Computed values

ScHfPt4Al2 in P-6m2 / DFT (r2SCAN) / ε″ (interband, 3 eV) 16 / ε″ (interband, 5 eV) 8.2
Sr2AuSn in P4/mmm / DFT (r2SCAN) / ε″ (interband, 0.5 eV) 35 / ε″ (interband, 0.75 eV) 20 / ε″ (interband, 1 eV) 14 / ε″ (interband, 1.25 eV) 14 / ε″ (interband, 1.5 eV) 12 / ε″ (interband, 2 eV) 13
YbAg in Pnma / DFT (r2SCAN) / ε″ (interband, 0.5 eV) 112 / ε″ (interband, 0.75 eV) 59 / ε″ (interband, 1 eV) 42 / ε″ (interband, 1.25 eV) 30 / ε″ (interband, 1.5 eV) 21 / ε″ (interband, 2 eV) 11
HfMnNiAl5 in I4mm / DFT (r2SCAN) / ε″ (interband, 0.5 eV) 34 / ε″ (interband, 0.75 eV) 29 / ε″ (interband, 1 eV) 37 / ε″ (interband, 1.25 eV) 33 / ε″ (interband, 1.5 eV) 29 / ε″ (interband, 2 eV) 25
Sc2Pd4CuSn in R-3m / DFT (r2SCAN) / ε″ (interband, 0.5 eV) 66 / ε″ (interband, 0.75 eV) 39 / ε″ (interband, 1 eV) 35 / ε″ (interband, 1.25 eV) 24 / ε″ (interband, 1.5 eV) 16 / ε″ (interband, 2 eV) 8.4
HfRuAl in Cmcm / DFT (r2SCAN) / ε″ (interband, 0.5 eV) 56 / ε″ (interband, 0.75 eV) 28 / ε″ (interband, 1 eV) 25 / ε″ (interband, 1.25 eV) 17 / ε″ (interband, 1.5 eV) 16 / ε″ (interband, 2 eV) 15
LaPtZn2Al in Imm2 / DFT (r2SCAN) / ε″ (interband, 3 eV) 9.3 / ε″ (interband, 5 eV) 6.3
Pd2AlBi in P4/mmm / DFT (r2SCAN) / ε″ (interband, 0.5 eV) 52 / ε″ (interband, 0.75 eV) 32 / ε″ (interband, 1 eV) 22 / ε″ (interband, 1.25 eV) 17 / ε″ (interband, 1.5 eV) 22 / ε″ (interband, 2 eV) 24
TaNiIrAl in F-43m / DFT (r2SCAN) / ε″ (interband, 0.5 eV) 35 / ε″ (interband, 0.75 eV) 7.9 / ε″ (interband, 1 eV) 12 / ε″ (interband, 1.25 eV) 16 / ε″ (interband, 1.5 eV) 18 / ε″ (interband, 2 eV) 27
Zr2Mn3Ni in R-3m / DFT (r2SCAN) / ε″ (interband, 3 eV) 15 / ε″ (interband, 5 eV) 9.1
La4NiGa12 in Im-3m / DFT (r2SCAN) / ε″ (interband, 3 eV) 11 / ε″ (interband, 5 eV) 8.3
MgPdGa4 in Cmcm / DFT (r2SCAN) / ε″ (interband, 0.5 eV) 97 / ε″ (interband, 0.75 eV) 80 / ε″ (interband, 1 eV) 61 / ε″ (interband, 1.25 eV) 48 / ε″ (interband, 1.5 eV) 39 / ε″ (interband, 2 eV) 36